Calculated properties

a free-standing (-111) film of 6 cation layers cut from monoclinic (P21/c) HfO2, with 2 H2O taken up on each face, doped with 2 N for O and 1 O vacancy per 44 Å² cell, dopants in the second cation layer; r²SCAN on r²SCAN+rVV10 geometries (remark: not checked against measurements); energy to dissolve nitrogen, consuming NH$_3$ and producing H$_2$O 3.277 eV per N